Computed values

Task: estimate the PBEsol result for Co [P6_3/mmc, No. 194] (in shear on (0001) along [2-1-10], other stresses relaxed) (remark: past the first instability in PBEsol).
Answer: strain normal to the shear plane at 12.2% shear strain 0.9 %, strain normal to the shear plane at 14% shear strain 1.1 %, strain normal to the shear plane at 14.9% shear strain 1.2 %, strain normal to the shear plane at 16.2% shear strain 1.4 % and strain normal to the shear plane at 17.5% shear strain 1.5 %

Q: What does r2SCAN give for CoSi2 [Fm-3m, No. 225] (fluorite-type structure, under a constant hydrostatic tension of 2 GPa, in shear on (001) along [110], other stresses relaxed, stress and strain counted from the hydrostatic state)?
A: The strain normal to the shear plane at 1.4% shear strain is 0.0 %, the strain normal to the shear plane at 3.5% shear strain is -0.1 %, the strain normal to the shear plane at 7% shear strain is -0.3 % and the strain normal to the shear plane at 10.5% shear strain is -0.8 %.

Q: What does r2SCAN give for AlCo [Pm-3m, No. 221] (in shear on (110) along [001], other stresses relaxed) (remark: run without spin, though a magnetic state lies lower at the highest stress)?
A: The strain normal to the shear plane at 1.4% shear strain is 0.0 %, the strain normal to the shear plane at 3.5% shear strain is 0.2 %, the strain normal to the shear plane at 7% shear strain is 0.7 %, the strain normal to the shear plane at 10.5% shear strain is 1.4 %, the strain normal to the shear plane at 14% shear strain is 2.4 % and the strain normal to the shear plane at 17.5% shear strain is 3.5 %.

Q: What does r2SCAN give for Pd [Fm-3m] (in shear on (111) along [-1-12], other stresses relaxed) (remark: a lower, probably false magnetic state was set aside)?
A: The strain normal to the shear plane at 1.4% shear strain is 0.0 %, the strain normal to the shear plane at 3.5% shear strain is 0.1 % and the strain normal to the shear plane at 7% shear strain is 0.5 %.

Q: What does r2SCAN give for CoSi [P2_13, No. 198] (B20 structure, in shear on (001) along [100], other stresses relaxed)?
A: The strain normal to the shear plane at 18.6% shear strain is 1.3 %, the strain normal to the shear plane at 19.2% shear strain is 1.2 %, the strain normal to the shear plane at 20.1% shear strain is 1.2 % and the strain normal to the shear plane at 21% shear strain is 0.8 %.

Task: estimate the r2SCAN result for Cu6Sn5 [C2/c, No. 15] (η′-phase structure, axes b < c < a, β = 98°, in shear on (110) along [1-10], other stresses relaxed).
Answer: strain normal to the shear plane at 19.2% shear strain 2.0 % and strain normal to the shear plane at 21% shear strain 1.9 %

Task: estimate the r2SCAN result for AlMo3 [Pm-3n, No. 223] (Cr3Si-type structure, in shear on (011) along [100], other stresses relaxed).
Answer: strain normal to the shear plane at 1.4% shear strain 0.0 %, strain normal to the shear plane at 3.5% shear strain 0.0 %, strain normal to the shear plane at 7% shear strain 0.1 %, strain normal to the shear plane at 10.5% shear strain 0.2 %, strain normal to the shear plane at 14% shear strain 0.4 % and strain normal to the shear plane at 17.5% shear strain 0.6 %

Q: What does r2SCAN give for Pd2Si [P-62m, No. 189] (Fe2P-type structure, in shear on (11-20) along [0001], other stresses relaxed)?
A: The strain normal to the shear plane at 14% shear strain is 4.9 %, the strain normal to the shear plane at 15.1% shear strain is 5.7 %, the strain normal to the shear plane at 15.8% shear strain is 6.1 %, the strain normal to the shear plane at 16.2% shear strain is 6.2 %, the strain normal to the shear plane at 16.6% shear strain is 6.0 % and the strain normal to the shear plane at 17.5% shear strain is 6.2 %.

Q: What does r2SCAN give for NZr [Fm-3m, No. 225] (in shear on (111) along [-1-12], other stresses relaxed) (remark: past the first instability in r2SCAN)?
A: The strain normal to the shear plane at 21% shear strain is 4.4 %, the strain normal to the shear plane at 22.8% shear strain is 5.2 %, the strain normal to the shear plane at 24.5% shear strain is 5.9 %, the strain normal to the shear plane at 26.2% shear strain is 6.7 % and the strain normal to the shear plane at 28% shear strain is 7.4 %.

Task: estimate the PBEsol result for Ni [Fm-3m, No. 225] (in shear on (110) along [001], other stresses relaxed) (remark: past the first instability in PBEsol).
Answer: strain normal to the shear plane at 17.5% shear strain 0.1 %, strain normal to the shear plane at 21% shear strain 0.2 %, strain normal to the shear plane at 24.5% shear strain 0.3 %, strain normal to the shear plane at 28% shear strain 0.2 %, strain normal to the shear plane at 30% shear strain -0.3 % and strain normal to the shear plane at 31.5% shear strain -0.8 %

Task: estimate the r2SCAN result for NSc [Fm-3m, No. 225] (in shear on (110) along [1-10], other stresses relaxed) (remark: past the first instability in r2SCAN).
Answer: strain normal to the shear plane at 28% shear strain 7.4 %, strain normal to the shear plane at 31.5% shear strain 9.0 % and strain normal to the shear plane at 35% shear strain 10.6 %

Q: What does r2SCAN give for Al3Nb [I4/mmm, No. 139] (D022 structure, in shear on (110) along [1-10], other stresses relaxed) (remark: past the first instability in r2SCAN)?
A: The strain normal to the shear plane at 19.2% shear strain is -0.4 %, the strain normal to the shear plane at 20.2% shear strain is -0.4 %, the strain normal to the shear plane at 21% shear strain is -0.5 %, the strain normal to the shear plane at 21.9% shear strain is -0.5 %, the strain normal to the shear plane at 22.8% shear strain is -0.7 % and the strain normal to the shear plane at 24.5% shear strain is -1.0 %.

Task: estimate the r²SCAN+rVV10 result for MoS2 [P6_3/mmc, No. 194] (2H polytype, in shear on (0001) along [2-1-10], other stresses relaxed).
Answer: strain normal to the shear plane at 1.4% shear strain 0.0 %, strain normal to the shear plane at 3.5% shear strain 0.2 %, strain normal to the shear plane at 5.2% shear strain 0.5 %, strain normal to the shear plane at 6.1% shear strain 0.7 %, strain normal to the shear plane at 7% shear strain 0.9 % and strain normal to the shear plane at 7.9% shear strain 1.0 %

Q: What does r2SCAN give for AlAs [F-43m] (in shear on (111) along [-1-12], other stresses relaxed)?
A: The strain normal to the shear plane at 1.4% shear strain is 0.0 %, the strain normal to the shear plane at 3.5% shear strain is 0.0 %, the strain normal to the shear plane at 7% shear strain is 0.1 %, the strain normal to the shear plane at 10.5% shear strain is 0.3 %, the strain normal to the shear plane at 14% shear strain is 0.5 % and the strain normal to the shear plane at 17.5% shear strain is 0.9 %.

Q: What does r2SCAN give for an ordered substitutional alloy with Ti occupying 1/16 of the Ge sites in Ge [Fd-3m, No. 227] (neutral Ge15Ti cell of symmetry F-43m, in shear on (111) along [11-2], other stresses relaxed)?
A: The strain normal to the shear plane at 1.4% shear strain is 0.0 %, the strain normal to the shear plane at 3.5% shear strain is 0.0 %, the strain normal to the shear plane at 7% shear strain is 0.0 %, the strain normal to the shear plane at 10.5% shear strain is 0.1 %, the strain normal to the shear plane at 14% shear strain is 0.2 % and the strain normal to the shear plane at 17.5% shear strain is 0.2 %.

Task: estimate the r2SCAN result for CdSe [F-43m, No. 216] (in shear on (111) along [11-2], other stresses relaxed).
Answer: strain normal to the shear plane at 21% shear strain -1.0 %, strain normal to the shear plane at 24.5% shear strain -1.4 %, strain normal to the shear plane at 28% shear strain -1.9 %, strain normal to the shear plane at 31.5% shear strain -2.4 %, strain normal to the shear plane at 35% shear strain -2.9 % and strain normal to the shear plane at 38.5% shear strain -3.4 %

Task: estimate the r2SCAN result for Cu3Sn [Pmmn, No. 59] (D0a structure, axes b < c < a, in shear on (010) along [001], other stresses relaxed).
Answer: strain normal to the shear plane at 13.1% shear strain 2.5 % and strain normal to the shear plane at 14% shear strain 2.9 %